Calculated properties

amorphous ternary oxide containing gallium and zinc in a mole ratio of 1 to 2, O atom (neighbours Ga at 1.88 Å (which has 4 O), Ga at 1.88 Å (4 O), Zn at 2.04 Å (3 O); 3.13 Å from the defect) at an O vacancy with one H 2.4 Å away (charge -1; as H on metal; the missing O was bonded to 1 Ga and 3 Zn; the metals nearest to the vacant site are Zn at 1.6 Å, Ga at 1.8 Å, Zn at 2.0 Å, Zn at 2.5 Å and Zn at 3.5 Å); HSE06 on r2SCAN geometries (remark: such values missed their lab check; a learned potential made the glass; metals trap two of the electrons, and in HSE06 such forms are almost never as stable as charge +1); quadrupole coupling C_Q of ¹⁷O: 4.81 MHz; field-gradient asymmetry η: 0.61
CO adsorbed on Al/Co-terminated CoAl(110) precovered with 5.5 AlCl per nm², 0.91 nm² cell; rev-vdW-DF2; shortest bond from adsorbate C to surface Co: 1.73 Å; C-O bond length within the adsorbate: 1.16 Å
wurtzite GaN (P6₃mc), beryllium-for-gallium substitution adjacent to a zinc-for-gallium substitution, total magnetization (μB): 1 for q = +1, 0 for q = 0; DD-r2SCAN (remark: one charge is never the lowest (negative U); from an extrapolated curve; such values missed their lab check); relaxation energy (charge +1, from the geometry of charge 0): 1.12 eV; Huang Rhys factor (charge +1, from the geometry of charge 0): 20
SnH(CH₃)₃ + AlH₃ → SnH₂(CH₃)₂ + AlH₂(CH₃) (gas-phase ligand exchange); ωB97X-D3(BJ); Sn-C distance (reacting bond in the first reactant): 2.13 Å; Sn-C Mayer bond order (reacting bond in the first reactant): 1.03; Hirshfeld charge on the Sn in the first reactant: 0.47 e; Al-H distance (reacting bond in the second reactant): 1.59 Å; Al-H Mayer bond order (reacting bond in the second reactant): 0.95; Hirshfeld charge on the Al in the second reactant: 0.49 e
TaC (Fm-3m), free-standing 0.89 nm thick (100) film, 4 atomic layers, 300 K, current along [011]; PBEsol on rescaled r2SCAN geometries (remark: not checked against measurements); ballistic conductance per width: 11.7 G₀/nm; ballistic conductance per cross-sectional area: 1.02 ×10¹⁵ S/m²; ratio to the bulk's ballistic conductance per area: 0.942; ratio to the bulk's conductivity (at the same constant relaxation time): 0.817
(011̄2) surface of α-AlF₃ at its pentacoordinate site, ligand transfer F* + Al(C2H5)3 → C2H5* + AlF(C2H5)2, which hands C2H5 to a top Al atom (originally bonded to 5 F), simulation cell with a 1.92 nm² cross-section parallel to the surface; rev-vdW-DF2//r2SCAN+rVV10 (remark: r2SCAN+rVV10 missed its lab check on barriers; a higher saddle may lie on the way; a lower path may exist); activation barrier (from the adsorbed state): 0.79 eV; transition-state energy (relative to the separated reactants): -1.11 eV; reverse barrier (from an intermediate): 0.18 eV
α-cristobalite SiO2(101) with 4.9 single silanols per nm², reaction O-Y(MeCp)2* + H2O → O-Y(MeCp)(OH)* + MeCpH (co-reactant's ligand exchange; following O-H* + Y(MeCp)3 → O-Y(MeCp)2* + MeCpH; the grafted Y is bonded to one O and one OH of the surface), 1.63 nm² cell; RPBE//r2SCAN+rVV10 (remark: r2SCAN+rVV10 missed its lab check on barriers; the path ends above the lowest product, and the step's own rise may be far lower); overall barrier (largest rise from any state to a later one, desorption included): 0.87 eV
F-terminated rutile SnO₂(110) (terminal F: 4.7 nm⁻², bridging F: 4.7 nm⁻²), Mo atom (in Cl2MoO2; bonded to 2 O and 2 Cl, and to 2 F of the surface) of reacted MoO2Cl2 (turned into Cl2FMoO2 (with F from the slab, on F and Sn)), adsorption density 0.78 nm⁻²; HSE06 ΔSCF on r2SCAN+rVV10 geometries (remark: its lab check passed, but had no case like this; its calibration, in a metal, may not carry over; other products may be lower; functionals disagree widely; less sure for a transition metal in a compound); core-level Mo 3d5/2 binding energy (from the vacuum level of the adsorbate-free surface, calibrated to one measured line): 240.21 eV
decomposition of MoN(PF₃)₃* to Mo(PF₃)₃* + N* on the Mo/N-terminated (001) surface of β-Mo₂N; r2SCAN+rVV10//rev-vdW-DF2 (remark: the same calculation in rev-vdW-DF2 missed its lab check; the program warned about an electronic state); activation barrier from the adsorbed reactant: 0.15 eV
a single Co adatom on Rh(110); transition-state theory on RPBE with PBEsol's prefactor (remark: the same calculation in r2SCAN+rVV10 missed its lab check on barriers); rate per path of hopping in the second easiest direction (25 °C): 3.6e-08 s⁻¹; rate per path of hopping in the second easiest direction (100 °C): 0.00034 s⁻¹; rate per path of hopping in the second easiest direction (250 °C): 12 s⁻¹; rate per path of hopping in the second easiest direction (400 °C): 3800 s⁻¹
the gas-phase protolysis Al(CH3CH(CH3)O)(CH3)F + HF → Al(CH3CH(CH3)O)F2 + CH4; transition-state theory with Eckart tunneling on r2SCAN-D4//ωB97X-D3(BJ) (remark: the same calculation in ωB97M-V missed its lab check on rates; overstated, as the saddle lies below the reactants); log10 of the rate constant in cm³ molecule⁻¹ s⁻¹ (100 °C, high-pressure limit): -9.5; log10 of the rate constant in cm³ molecule⁻¹ s⁻¹ (200 °C, high-pressure limit): -10.0; log10 of the rate constant in cm³ molecule⁻¹ s⁻¹ (300 °C, high-pressure limit): -10.5; log10 of the rate constant in cm³ molecule⁻¹ s⁻¹ (400 °C, high-pressure limit): -10.8
AlRu (Pm3̄m), calcium diffusion by exchange with a vacancy, substitutional on the Ru site, paired with a Ru vacancy, chemical potentials limited by the elemental phases or spontaneous vacancy formation, competing compounds neglected; RPBE on r2SCAN geometries (remark: the same calculation in r2SCAN missed its lab check; an upper bound; diffusion in real samples may be far faster); activation energy of diffusion with equilibrium vacancies (Ru-rich): 3.36 eV; activation energy of diffusion with equilibrium vacancies (Al-rich): 2.09 eV
gaseous ZrPh(OMe)3, name: trimethoxo(phenyl)zirconium; ωB97M-V//ωB97X-D3(BJ) (remark: the ion is at best metastable); Zr 4d share of the extra electron's orbital in the relaxed anion: 64 %; Zr 5s share of the extra electron's orbital in the relaxed anion: 22 %; C 2p share of the extra electron's orbital in the relaxed anion: 6 %; root-mean-square radius of the extra electron's orbital in the relaxed anion: 2.1 Å
pristine (111) facet of Pt, ordered monolayer of the alcohol C10H5F17O (R-OH → RO* + ½ H2, R = 1H,1H,2H,2H-perfluorodecyl), surface density 3 molecules per nm², 1 in each cell; rev-vdW-DF2 (remark: this kind of calculation missed its lab check; such tilts were far too large); tilt of the tails from the surface normal: 46 degrees
reaction Co(iPr-dad)2* → Co(CH3CH(CH3)NCHCNCH(CH3)CH3)(iPr-dad)* + H* on Co/Si-terminated CoSi(100) precovered with 0.6 iPr-dad per nm², 1.56 nm² cell, iPr-dad: 1,4-diisopropyl-1,4-diazabutadiene; harmonic transition-state theory on r2SCAN+rVV10//rev-vdW-DF2 (remark: the same calculation in rev-vdW-DF2 missed its lab check on clean surfaces' barriers; the energy of spin polarization is rev-vdW-DF2's; the slab's lower magnetic state isn't used; may be too fast, as any rise to the separated fragments isn't counted); log10 of the forward rate constant in s⁻¹ (200 °C): 8.5; log10 of the forward rate constant in s⁻¹ (300 °C): 9.3; log10 of the forward rate constant in s⁻¹ (400 °C): 9.9
amorphous In-Ga-Zn oxide (In:Ga:Zn = 1:1:2), In atom (bonded to 5 O; 3.68 Å from the defect) at an O vacancy (charge +2; the missing O was bonded to 2 In and 2 Zn; nearest metals Zn at 2.3 Å, In at 2.3 Å, In at 2.3 Å, Zn at 2.8 Å and Zn at 3.2 Å); LAK on r2SCAN geometries (remark: such values missed their lab check, which had only other elements; a learned potential made the glass); quadrupole coupling C_Q of ¹¹⁵In: 174 MHz
the aqueous cleavage of the Ge-O bond of Ge(OH)3-OGe(OH)3 (a cluster model of GeO2) by F⁻, 1 further explicit water, etchant at 1 mol/L, associative path; B3LYP-D4/C-PCM (remark: this method missed its lab check; with so few waters the barrier may be far off); Gibbs energy rise at 25 °C (between the two points that set ωB97M-V's barrier): 51.1 kJ/mol
gas-phase reaction of CpMo(CO)2(allyl) with GeH₄ to give CpMo(CO)2H and GeH₃CH₂CHCH₂; ωB97X-D3(BJ); reaction entropy at 298 K and 1 bar: 66.7 J/(mol K); zero-point contribution to the reaction enthalpy: -3.5 kJ/mol
otherwise H-covered Ge(110), loss peak (mostly the Ge-H stretch of GeH bonded to three Ge; the lower in wavenumber of 2 such) in the infrared difference spectrum (after less before, reacting groups only, field normal to the surface, 20 cm-1 line width) of the step BH3(g) → BH2* + H* (at two bonded surface atoms (bare Ge and bare Ge)), 1.4 nm² cell; r2SCAN+rVV10 (remark: the product may have lower forms); harmonic wavenumber: 2020 cm-1
bare Pd(111), C atom (in C2H5; bonded to 2 H and C, and to Pd of the surface; one of 2 alike) of reacted GaEt3 (split into C2H5Ga (on Pd) and 2 × C2H5 (on Pd)), coverage 0.95 per nm²; r2SCAN ΔSCF on r2SCAN+rVV10 geometries (remark: not checked against measurements; other products may be lower); core-level C 1s binding-energy shift (relative to C bonded to 2 H, C and Ga in gaseous GaEt3, after adding the adsorbate-free surface's work function): -1.03 eV; initial-state part of the C 1s shift (relative to C bonded to 2 H, C and Ga in gaseous GaEt3, after adding the adsorbate-free surface's work function): 1.96 eV; final-state (screening) part of the C 1s shift (relative to C bonded to 2 H, C and Ga in gaseous GaEt3, after adding the adsorbate-free surface's work function): -2.99 eV
AlOs (Pm3̄m), interstitial argon diffusion, argon pressure of 1 bar, dilute limit assumed, ignoring compound formation; PBEsol + harmonic transition-state theory on rescaled r2SCAN geometries and vibrations (remark: not checked against measurements; the small cell strains the interstitial, raising its energy; the small cell strains the saddle, raising its energy); log10 of the permeability in atoms/(m s) (100 °C): -151.8; log10 of the permeability in atoms/(m s) (400 °C): -77.3; log10 of the permeability in atoms/(m s) (800 °C): -42.7
α-PdCl2(110), reaction Pd* + 2 Cl* + 2 HI(g) → Pd vacancy + PdI2(g) + 2 HCl(g) at a top Pd atom (originally bonded to 4 Cl), 1.55 nm² cell; HSE06-D3(BJ)//r2SCAN+rVV10 (remark: r2SCAN+rVV10 missed its lab check on which materials etch; another spin state is close in energy); overall reaction energy per atom removed: 4.16 eV
amorphous-phase Ga₂O₃, O atom (bonded to 3 Ga; 2.79 Å from the defect) at an O vacancy (charge 0; the missing O was bonded to 4 Ga; nearest metals Ga at 1.2 Å, Ga at 1.7 Å, Ga at 2.2 Å, Ga at 2.5 Å and Ga at 3.5 Å); r²SCAN (remark: such values missed their lab check; a learned potential made the glass); quadrupole coupling C_Q of ¹⁷O: 5.73 MHz; field-gradient asymmetry η: 0.41
amorphous In-Zn oxide (In:Zn = 1:1), O atom (bonded to 4 In; 3.91 Å from the defect) at an O vacancy with one H 4.6 Å away (charge -1; as H on metal; the missing O was bonded to 3 In and 1 Zn; the metals nearest to the vacant site are In at 1.7 Å, In at 2.3 Å, In at 2.5 Å, In at 2.5 Å and Zn at 3.5 Å); r²SCAN (remark: not checked against measurements; a learned potential made the glass; it may ionize in a larger cell; metals trap two of the electrons, and in HSE06 such forms are almost never as stable as charge +1; without the cell's charged background, about 0.2 eV higher per unit of positive charge; with the core hole its sign may differ); initial-state O 1s binding-energy shift (relative to its element's mean in the defect-free film): 0.24 eV; initial-state O 1s binding-energy shift (relative to the same atom without the defect): -0.01 eV
reaction Cu(acac)2* + H* → Cu(acac)* + Hacac* on Al/Cu-terminated η2-CuAl(001) (axes b < c < a), Hacac: acetylacetone (enol), acac: acetylacetonate; optB88-vdW//rev-vdW-DF2 (remark: this method puts whole depositions too far uphill); reaction energy (each species adsorbed separately): -0.91 eV
wurtzite ZnO (P6₃mc), silicon-for-oxygen substitution; HSE06 (remark: the host's gap may be too narrow); transition level below conduction band (+4/+2): 0.66 eV
C (Fd3̄m), substitutional sodium dopant, total magnetization (μB): 2 for q = +1, 3 for q = 0, metastable minimum for q = +1; HSE06 (remark: may be a broken-symmetry spin state); transition level above valence band (+1/0): 1.44 eV; transition level below conduction band (+1/0): 3.86 eV
perovskite BaTiO₃/BaZrO₃ (001) superlattice, 3/1 superlattice, fully relaxed, space group Pmc2₁, pseudocubic axes with a ≤ b; r2SCAN+rVV10 (remark: not checked against measurements); mean polar displacement of Ti along a: 0.162 Å; mean polar displacement of Ti along b: 0.162 Å; mean polar displacement of Ti along c: 0.000 Å
Co at the Σ7 (321)[-111] symmetric tilt grain boundary in fcc Ir, substituting for Ir, 3.62 solute atoms per nm²; LDA + Landauer transport (remark: the same calculation in r2SCAN missed its lab check on pure metals' clean boundaries; what a magnetic solute adds depends strongly on the functional; may not be converged); specific resistance of one spin channel alone (spin up): 1.60 fΩ m²; specific resistance of one spin channel alone (spin down): 1.50 fΩ m²
loss of SiH₃ from adsorbed SiH₃N(CH₃)₂, giving N(CH₃)₂* and SiH₃*, on Si-terminated Mo₃Si(110) already carrying 3.7 PF₃ per nm², 1.35 nm² of surface per periodic cell; rev-vdW-DF2 (remark: this method missed its lab check on clean surfaces' barriers; the layer rearranges into a higher form than its reference, and a lower one may exist); activation barrier from the adsorbed reactant: 1.41 eV
S interstitial at the asymmetric Σ75 (3 4̄ 0)/(2 1̄1 10) grain boundary in bcc Mo (52.2°), site 67 of 93, sorted from most to least stable with an ML potential, 0.67 solute atoms nm⁻²; PBEsol + Landauer transport (remark: the same calculation in r2SCAN missed its lab check on pure metals' clean boundaries); specific resistance added to the clean boundary's: 0.044 fΩ m²; specific resistance: 0.950 fΩ m²; mean electron reflection probability (incident from the (3 -4 0) grain): 53.9 %; mean electron reflection probability (incident from the (2 -11 10) grain): 53.3 %; Landauer conductance per area: 0.5641 ×10¹⁵ S/m²
gaseous RhMe(CO), name: carbonyl(methyl)rhodium; binary-encounter-Bethe (BEB) theory on G0W0 levels//ωB97X-D3(BJ) (remark: not checked against measurements); electron-impact ionization rate coefficient (Maxwellian electrons, kT = 2 eV): 9e-16 m³/s; electron-impact ionization rate coefficient (Maxwellian electrons, kT = 3 eV): 5.2e-15 m³/s; electron-impact ionization rate coefficient (Maxwellian electrons, kT = 5 eV): 2.6e-14 m³/s; electron-impact ionization rate coefficient (Maxwellian electrons, kT = 10 eV): 1.1e-13 m³/s